[HSE06] ordered Sc0.25In0.375Ga0.375N [P3m1]: calculated energy gap = 1.58 eV
[LAK] Ga3AlP4 [P-4m2], +1.5% biaxial strain in the (001) plane: calculated energy gap = 2.07 eV
[PBEsol] TiCo3Zn2 [P4/mmm]: calculated energy gap = 0.00 eV
[HSE06] ZrAl2Ga [P4/mmm]: calculated energy gap = 0.00 eV